Calculated properties

Crystal	Space group	Functional	Eg^dir (evGW₀) [eV]	measured
AlAsGaP	R3m	evGW0 from r²SCAN	2.50	-
cesium telluride	Pnma	evGW0 from r²SCAN	3.66	band gap 3.3 eV
α-niobium dioxide	I4_1/a	evGW0 from r²SCAN	1.50	-
AlInN2	Pmc2_1	evGW0 from r²SCAN	3.02	Al0.5In0.5N (alloy, wurtzite, P63mc): optical gap 2.56 eV (film, sputtered on sapphire, degenerate n-type 10^20-10^21 cm-3, Burstein-Moss shifted)